{"formula": "MgZrRh", "sg": "Pnma", "xc": "r²SCAN", "main component V_zz of the EFG tensor at Mg [×10²¹ V/m²]": -0.68, "quadrupole asymmetry parameter for magnesium": 0.61, "absolute value of eQV_zz/h at the magnesium nucleus [MHz]": 3.25, "position of the highest-frequency peak in the magnesium NQR spectrum [MHz]": 0.918, "main component V_zz of the EFG tensor at Zr [×10²¹ V/m²]": 1.77, "quadrupole asymmetry parameter for zirconium": 0.33}
{"formula": "BiNiSe", "sg": "P3m1", "xc": "r2SCAN+rVV10", "ρ × λ (worst axis) [×10⁻¹⁶ Ω m²]": 25.2}
{"formula": "BaMgCdAs2", "sg": "P3m1", "xc": "r2SCAN+rVV10", "V/N [Å3/atom]": 26.9}
{"formula": "Sr3Th2PuN6", "sg": "C2/m", "xc": "r²SCAN", "valence-band hole effective mass at an angle of 4° to a [m_e]": 0.45, "hole effective mass along b [m_e]": 1.2, "hole effective mass m_h* at 4° from the (001) normal [m_e]": 2.4}
{"formula": "Pd3Au2In4", "sg": "C2/m", "xc": "r²SCAN", "PDOS(E_F) of palladium 4d orbitals per eV per atom of Pd": 0.16, "PDOS(E_F) of gold 5d orbitals per eV per atom of Au": 0.069, "PDOS(E_F) of indium 5s orbitals per eV per atom of In": 0.090, "PDOS(E_F) of indium 5p orbitals per eV per atom of In": 0.31}
{"formula": "BaCuAl", "sg": "Pnma", "xc": "r²SCAN", "average Bader volume of Ba [Å^3]": 30.6, "average Bader volume of Cu [Å^3]": 31.1, "average Bader volume of Al [Å^3]": 21.0}
{"formula": "Sc2TiRh5Si2", "sg": "P4/mbm", "xc": "r²SCAN", "mean net atomic charge of Sc from Bader analysis [e]": 1.67, "mean net atomic charge of Ti from Bader analysis [e]": 1.50, "mean net atomic charge of Rh from Bader analysis [e]": -1.20, "mean net atomic charge of Si from Bader analysis [e]": 0.57}
{"formula": "Rb2MnP2S6", "sg": "P2_1/c", "xc": "r2SCAN+rVV10 shifted to the HSE06 gap", "energy at which direct absorption first reaches 1 per micrometre [eV]": 3.64, "calculated absorption onset energy minus bandgap [eV]": 0.20, "energy at which direct absorption first reaches 10 per micrometre [eV]": 4.02, "589 nm absorption coefficient due to k-conserving transitions [per μm]": 0.00, "ideal PCE at 0.5 μm absorber thickness (direct transitions only) [%]": 0.9}